DFT results

Formula & Case & Functional & CBM depth below vacuum [eV] \\
\hline
Sb$_2$SeS$_2$ & two-dimensional (2D) nanosheet & PBE+D3 & 5.1 \\